C14H4Se12 [P-1, no. 2]; HSE06+D3(BJ); theoretical band gap: 1.65 eV
Bi2AlS4I [C2/m], -2% biaxial strain in the (001) plane; DFT-r2SCAN; theoretical smallest direct gap: 1.582 eV